a mean-field microkinetic model on r2SCAN+rVV10//rev-vdW-DF2 (worse than guessing on published processes) run on thermal atomic layer deposition of iridium on Ir(100) from Ir(hfac)(CO)2 followed by O2 and then H2, doses: 10 Pa for 2 s then 100 Pa for 10 s then 100 Pa for 10 s, with 5 s purges, hfac: hexafluoroacetylacetonate (remark: this model missed its lab check; the model has no sink for the precursor's carbon, so any that stays limits growth; the window has gaps) finished: lower limit of the ALD temperature window (scanned from 50 to 400 °C) = 50 °C
a mean-field microkinetic model on optB88-vdW//rev-vdW-DF2 (worse than guessing on published processes) run on thermal ALD of molybdenum by successive exposures of Mo(111) to cyclopentadienylmolybdenum dicarbonyl nitrosyl, O2 and H2, doses: 10 Pa for 2 s then 100 Pa for 10 s then 100 Pa for 10 s, with 5 s purges (remark: this model missed its lab check; the precursor already loosens a ligand as it lands; the model has no sink for the precursor's carbon, so any that stays limits growth; saturation is unsure, as dense layers rebuild the surface) finished: lower limit of the ALD temperature window (scanned from 50 to 400 °C) = 350 °C